(Ca, Ta)-codoped t-ZrO2 (P42/nmc) with dopants on 6.25% and 12.5% of cation sites, respectively, stress-free, one quasi-random Zr26Ta4Ca2O64 cell by r²SCAN+rVV10 → mean Ta charge state from Bader partitioning, positive for electron loss 3.02 e, mean Zr charge state from Bader partitioning, positive for electron loss 2.70 e, mean Ca charge state from Bader partitioning, positive for electron loss 1.59 e, mean O charge state from Bader partitioning, positive for electron loss -1.33 e